{"formula": "Rh(001)/P4mm-KNbO3(001)/Rh(001) junction in short circuit", "case": "17 cation planes thick, ending in NbO2, fcc Rh strained to fit the film, abrupt single-domain model", "xc": "r²SCAN+rVV10", "remark": "this method missed its lab check; sensitive to the k-mesh; carriers spilled into the film in r2SCAN+rVV10, so barriers and fields reflect a pinned band edge, not the interface; includes any change in the interface's bonding", "change in electron Schottky barrier height on polarization reversal (P away from minus toward the electrode) [eV]": 0.66, "thick-film-scaled ΔΦ_B for electrons (P away from electrode − P toward electrode) [eV]": 0.90, "effective electrode screening length (λ_eff) [Å]": 0.106}
{"formula": "zero-bias junction of FE HfO2(001) (Pca2_1) with Ti-terminated TiN(111) on both sides", "case": "8 cation layers, rock-salt TiN strained to match the film, abrupt interfaces, single domain, polarization referenced to cubic fluorite", "xc": "PBEsol with a finer k-mesh on r²SCAN+rVV10 geometries", "remark": "the same calculation in r2SCAN+rVV10 missed its lab check; includes any change in the interface's bonding", "change in electron Schottky barrier height on polarization reversal (P away from minus toward the electrode) [eV]": -0.01}
{"formula": "a shorted capacitor of polar (Pca21) Hf0.5Zr0.5O2 (001) between Mo(110) electrodes", "case": "8 cation planes thick, ordered alloy, bcc Mo strained to fit the film, abrupt single-domain model, polarization counted from cubic fluorite, with 1/2 O added and 1/2 H added for each outermost cation at its top interface, at the top electrode", "xc": "LDA on r²SCAN+rVV10 geometries", "remark": "the same calculation in r2SCAN+rVV10 missed its lab check; includes any change in the interface's bonding", "change in electron Schottky barrier height on polarization reversal (P away from minus toward the electrode) [eV]": 0.27}
{"formula": "wurtzite Al0.67Sc0.33N(0001) film sandwiched between two Pt(111) electrodes under short-circuit boundary conditions", "case": "8 cation planes thick, ordered alloy with zigzag chains of the rarer cation, fcc Pt strained to fit the film, abrupt single-domain model, with 1/3 N added for each outermost cation at its top interface, at the bottom electrode", "xc": "PBEsol on r²SCAN+rVV10 geometries", "remark": "the same calculation in r2SCAN+rVV10 missed its lab check; includes any change in the interface's bonding", "change in electron Schottky barrier height on polarization reversal (P away from minus toward the electrode) [eV]": -0.29}
{"formula": "polar o-phase (Pca21) Hf0.5Zr0.5O2(001) capacitor with NiO2-terminated LaNiO3(001) top and bottom electrodes shorted together", "case": "8 cation planes thick, ordered alloy, cubic perovskite LaNiO3 strained to fit the film, abrupt single-domain model, polarization counted from cubic fluorite", "xc": "PBEsol on r²SCAN+rVV10 geometries", "remark": "the same calculation in r2SCAN+rVV10 missed its lab check; the electrode is strained by up to 6.2%; an electrode reconstructed; a band edge is near the Fermi level in r2SCAN+rVV10, so carriers may spill into the film; includes any change in the interface's bonding", "change in electron Schottky barrier height on polarization reversal (P away from minus toward the electrode) [eV]": 0.24}
{"formula": "HfN/GaN/HfN stack in short circuit ((0001)-oriented wurtzite film, N-terminated (111) electrodes)", "case": "8 cation layers thick, rock-salt HfN strained to match the film, abrupt interfaces, single domain", "xc": "r²SCAN+rVV10", "remark": "this method missed its lab check; an electrode reconstructed; sensitive to the k-mesh; a band edge is near the Fermi level in r2SCAN+rVV10, so carriers may spill into the film; includes any change in the interface's bonding", "change in electron Schottky barrier height on polarization reversal (P away from minus toward the electrode) [eV]": -0.38, "thick-film-scaled ΔΦ_B for electrons (P away from electrode − P toward electrode) [eV]": -0.37, "effective electrode screening length (λ_eff) [Å]": -0.012}
{"formula": "shorted capacitor of polar (Pca21) Hf0.5Zr0.5O2 (001) on Ti-ended TiN(111) and under W(110)", "case": "8 cation planes thick, ordered alloy, rock-salt TiN and bcc W strained to fit the film, abrupt single-domain model, polarization counted from cubic fluorite, at the top electrode", "xc": "PBEsol with a finer k-mesh on r²SCAN+rVV10 geometries", "remark": "the same calculation in r2SCAN+rVV10 missed its lab check; includes any change in the interface's bonding", "change in electron Schottky barrier height on polarization reversal (P away from minus toward the electrode) [eV]": -0.49}
{"formula": "wurtzite Ga0.67Sc0.33N(0001) capacitor with N-terminated MoN(0001) electrodes under short-circuit boundary conditions", "case": "8 cation monolayers, alloy ordered with zigzag chains of the minor cation, misfit taken up by straining the NiAs-type MoN, atomically abrupt interfaces, no domain walls", "xc": "RPBE on r²SCAN+rVV10 geometries", "remark": "the same calculation in r2SCAN+rVV10 missed its lab check; an electrode reconstructed; includes any change in the interface's bonding", "change in electron Schottky barrier height on polarization reversal (P away from minus toward the electrode) [eV]": 0.23}